Compound	Space group	Theory	Formation enthalpy [eV per atom]
CaYGa4	P6/mmm	r²SCAN	-0.68
SrCa2SnO	P4/mmm	r²SCAN	-1.74
CoNpF6	C2/m	r2SCAN+U	-3.35
ordered Sr0.75Ca0.25Sn3	P4/mmm	r²SCAN	-0.37